compound; space group; theory; result; experiment
tetragonal Cs2HgPdCl6; I4/mmm; r2SCAN+rVV10 shifted to the HSE06 gap; "n_o(589 nm) 2.23; RI at 589 nm (along c) 2.70"; -
PKU-5 (Al4B6O15); -; r2SCAN shifted to the HSE06 gap; "n_o(589 nm) 1.59; RI at 589 nm (along c) 1.62"; -
monoclinic NaPb2BiBr8; P2/m; r2SCAN+rVV10 shifted to the HSE06 gap; "n(589 nm) at 35° from c 2.29; refractive index along the b axis at 589 nm 2.29; RI at 589 nm (vibration direction 35° from a) 2.31"; -
tetragonal CaRuO4; I41/amd; r2SCAN shifted to the HSE06 gap; "n_o(589 nm) 2.20; RI at 589 nm (along c) 2.40"; -
trigonal LiInPaCl6; P-31c; r2SCAN+rVV10 shifted to the HSE06 gap; "n_o(589 nm) 1.79; RI at 589 nm (along c) 1.80"; -
rhombohedral Sr3CaPtO6; R-3c; r2SCAN shifted to the HSE06 gap; "n_o(589 nm) 2.05; RI at 589 nm (along c) 2.11"; -
LiPbSb; P4/nmm; r2SCAN+rVV10 shifted to the HSE06 gap; "n_o(589 nm) 2.73; RI at 589 nm (along c) 7.27"; -
monoclinic BaV(PO4)2; C2/m; r2SCAN+U shifted to the HSE06 gap; "n(589 nm) at 16° from c 1.80; refractive index at 589 nm for light polarized at 3° to b 1.81; RI at 589 nm (vibration direction 22° from a) 1.96"; -
orthorhombic LaCrOS2; Pnma; r2SCAN shifted to the HSE06 gap; "refractive index along the a axis at 589 nm 2.76; refractive index along the b axis at 589 nm 3.24; RI at 589 nm (along c) 2.91"; -
monoclinic KPb2Br5; -; r2SCAN shifted to the HSE06 gap+SOC; "refractive index along the b axis at 589 nm 2.36; RI at 589 nm (vibration direction 44° from a) 2.37; n(589 nm) at 44° from c 2.39"; refractive index 2.247 (monoclinic, at 630 nm, greatest principal value)
orthorhombic RbTmMgTe3; Cmcm; r2SCAN+rVV10 shifted to the HSE06 gap; "refractive index along the a axis at 589 nm 2.77; refractive index along the b axis at 589 nm 2.52; RI at 589 nm (along c) 2.69"; -
monoclinic TlAlF4; C2/c; r2SCAN shifted to the HSE06 gap; "refractive index at 589 nm normal to the bc plane 1.67; refractive index along the b axis at 589 nm 1.74; RI at 589 nm (along c) 1.75"; -
monoclinic Ba3AgSi2O8; C2/m; r2SCAN shifted to the HSE06 gap; "refractive index along the a axis at 589 nm 2.06; refractive index along the b axis at 589 nm 1.90; n(589 nm, E ⊥ ab) 2.88"; -
PbLa2I2; P-3m1; r2SCAN+rVV10 shifted to the HSE06 gap; "n_o(589 nm) 2.04; RI at 589 nm (along c) 3.20"; -
Tl2NiBr5; I4mm; r2SCAN+U+rVV10 shifted to the HSE06 gap; "n_o(589 nm) 1.64; RI at 589 nm (along c) 2.02"; -
trigonal Mn2PS6; P-31m; r2SCAN+rVV10 shifted to the HSE06 gap; "n_o(589 nm) 3.83; RI at 589 nm (along c) 3.63"; -
Ag3Fe(AsO4)2; C2/m; r2SCAN+U shifted to the HSE06 gap; "refractive index along the b axis at 589 nm 2.11; RI at 589 nm (vibration direction 30° from a) 2.12; n(589 nm) at 26° from c 2.14"; -
hexagonal α-Al2S3; -; r2SCAN shifted to the HSE06 gap; "n_o(589 nm) 2.23; RI at 589 nm (along c) 2.27"; -
orthorhombic InSbSe3; Cmc21; r2SCAN+rVV10 shifted to the HSE06 gap; "refractive index along the a axis at 589 nm 3.66; refractive index along the b axis at 589 nm 4.22; RI at 589 nm (along c) 3.51"; -
monoclinic LaPI; C2/m; r2SCAN+rVV10 shifted to the HSE06 gap; "n(589 nm) at 40° from c 2.77; refractive index along the b axis at 589 nm 2.80; RI at 589 nm (vibration direction 23° from a) 3.02"; -
orthorhombic TiF3; Cmmm; r2SCAN+U shifted to the HSE06 gap; "refractive index along the a axis at 589 nm 1.53; refractive index along the b axis at 589 nm 1.53; RI at 589 nm (along c) 1.50"; -
monoclinic BaWO3(SeO3); P21/c; r2SCAN shifted to the HSE06 gap; "n(589 nm) nearly ⊥ bc 1.89; n(589 nm) at 4° from c 2.06; refractive index along the b axis at 589 nm 2.07"; -
monoclinic K3Tm2SbTe6; C2/m; r2SCAN+rVV10 shifted to the HSE06 gap; "n(589 nm, E ⊥ ab) 2.89; refractive index along the b axis at 589 nm 3.44; refractive index along the a axis at 589 nm 3.44"; -
triclinic C12H10Cd2N16; P-1; r2SCAN+rVV10 shifted to the HSE06 gap; "n(589 nm) nearly ⊥ bc 1.71; refractive index at 589 nm for light polarized at 18° to b 2.04; n(589 nm) at 13° from c 2.52"; -